First-principles data

At the PBEsol level, tetragonal Ti<sub>3</sub>WCo<sub>2</sub> [P4/mmm] shows a density of electronic states g(E) within roughly 0.4 eV on either side of the Fermi level of 0.940 states/eV per atom.